First-principles data

Formula	Space group	System	Functional	Result
Rb3CrO4	I-42m	-	WC	average DOS within approximately ±0.2 eV of the Fermi level 0.590 states/eV per atom; spin polarisation of the electronic states near the Fermi level 100 %; largest single-site spin moment (m_max) 0.841 Bohr magnetons
orthorhombic VTe3	Cmcm, #63	under 1 GPa pressure	DFT-LDA	average DOS within approximately ±0.2 eV of the Fermi level 0.502 states/eV per atom
rhombohedral Hf2MnCo3	R-3m, #166	ε_biax = -1.5% in the (0001) plane, all other strains zero	OFR2	average DOS within approximately ±0.2 eV of the Fermi level 1.115 states/eV per atom; spin polarisation of the electronic states near the Fermi level 1.77 %; largest single-site spin moment (m_max) 2.113 Bohr magnetons
hexagonal ordered Ta0.5Nb0.5C	P-6m2, #187	under 20 GPa pressure	WC	average DOS within approximately ±0.2 eV of the Fermi level 0.390 states/eV per atom; ⟨vF⟩ 4.584 10⁵ m/s
Hf3Ga5	Pmmm	-	DFT-LDA	average DOS within approximately ±0.2 eV of the Fermi level 0.472 states/eV per atom
tetragonal Ru3CoAl4	I4/mmm, #139	under biaxial strain of +1% in the (110) plane	r2SCAN meta-GGA	average DOS within approximately ±0.2 eV of the Fermi level 0.610 states/eV per atom; elastic strain energy 2.944 meV per atom; mean in-plane stress σ∥ (positive = tensile) 3.758 GPa
trigonal HfSnPtTe6	P3m1, #156	under 4.5 GPa pressure	vdW-DF-cx	average DOS within approximately ±0.2 eV of the Fermi level 0.405 states/eV per atom
tetragonal AuInSb	I4mm, #107	-	DFT (PBEsol)	average DOS within approximately ±0.2 eV of the Fermi level 0.468 states/eV per atom; ⟨vF⟩ 8.399 10⁵ m/s
hexagonal Hf3IrPdIn3	P-6, #174	ε_biax = +2% in the (11-20) plane, all other strains zero	BEEF-vdW	average DOS within approximately ±0.2 eV of the Fermi level 0.423 states/eV per atom
cubic Hg7In	Fm-3m, #225	-	MS1	average DOS within approximately ±0.2 eV of the Fermi level 0.244 states/eV per atom
monoclinic IrHgS4	P2/m, #10	-	r2SCAN+D3(BJ)-ATM+SOC	average DOS within approximately ±0.2 eV of the Fermi level 0.455 states/eV per atom
rhombohedral Pd3Pt2Fe3	R-3m, #166	constrained to the Co3Pt2Fe3 lattice	r2SCAN meta-GGA	average DOS within approximately ±0.2 eV of the Fermi level 0.561 states/eV per atom; spin polarisation of the electronic states near the Fermi level -48.14 %; largest single-site spin moment (m_max) 3.215 Bohr magnetons
rhombohedral KPrS2	R-3m, #166	-	DFT (PBEsol)	average DOS within approximately ±0.2 eV of the Fermi level 1.592 states/eV per atom; ⟨vF⟩ 0.462 10⁵ m/s; spin polarisation of the electronic states near the Fermi level 100 %; polycrystalline shear modulus in the Voigt-Reuss-Hill approximation 25.04 GPa; Young's modulus E in the Hill approximation 62.43 GPa; elastic constant C11 83.02 GPa
orthorhombic SrNiPb2	Cmcm, #63	under 4.5 GPa pressure	vdW-DF-cx	average DOS within approximately ±0.2 eV of the Fermi level 0.560 states/eV per atom
Mg6MnAs2	P-62m	+1.5% uniaxial strain along [0001]	HSE06 hybrid DFT	average DOS within approximately ±0.2 eV of the Fermi level 0.197 states/eV per atom; spin polarisation of the electronic states near the Fermi level -75.41 %; largest single-site spin moment (m_max) 4.248 Bohr magnetons
rhombohedral Ni3Ge4	R-3m, #166	-	r2SCAN meta-GGA	average DOS within approximately ±0.2 eV of the Fermi level 0.331 states/eV per atom
tetragonal Hf4CrFe3	P4/mmm, #123	-	WC	average DOS within approximately ±0.2 eV of the Fermi level 0.641 states/eV per atom; spin polarisation of the electronic states near the Fermi level -44.19 %; largest single-site spin moment (m_max) 1.380 Bohr magnetons
tetragonal Sc2Ag2Cu2MgIn	P-4m2, #115	-	r2SCAN+SOC	average DOS within approximately ±0.2 eV of the Fermi level 0.513 states/eV per atom
TaNi2	Fd-3m	-	r2SCAN+rVV10	average DOS within approximately ±0.2 eV of the Fermi level 1.373 states/eV per atom
Co5Si3	Cmmm	on the lattice of Co5Ge3	v2-sregTM	average DOS within approximately ±0.2 eV of the Fermi level 0.487 states/eV per atom; spin polarisation of the electronic states near the Fermi level 12.23 %; largest single-site spin moment (m_max) 0.781 Bohr magnetons
Ru3Pt2Ni	P3m1	-	optB86b-vdW	average DOS within approximately ±0.2 eV of the Fermi level 1.278 states/eV per atom
SrCrPO2	P4/mmm	at 4 GPa	DFT-LDA	average DOS within approximately ±0.2 eV of the Fermi level 0.601 states/eV per atom
monoclinic Zr2Nb2Ge3	C2/m, #12	under biaxial strain of +1.5% in the (001) plane	HISS+SOC	average DOS within approximately ±0.2 eV of the Fermi level 0.319 states/eV per atom
rhombohedral BiGaTe3	R3m, #160	-	LAK	average DOS within approximately ±0.2 eV of the Fermi level 0.582 states/eV per atom